Simulation summary

Calculations on CrTiN2 (R-3m) with r²SCAN yield an average QTAIM atomic volume of Cr of 7.7 Å³, an average QTAIM atomic volume of Ti of 7.6 Å³ and an average QTAIM atomic volume of N of 10.7 Å³. Calculations on NaBiMoO4(SO4) (I-4) with r²SCAN yield an average QTAIM atomic volume of Na of 8.5 Å³, an average QTAIM atomic volume of Bi of 16.8 Å³, an average QTAIM atomic volume of Mo of 9.9 Å³, an average QTAIM atomic volume of S of 3.3 Å³ and an average QTAIM atomic volume of O of 14.1 Å³.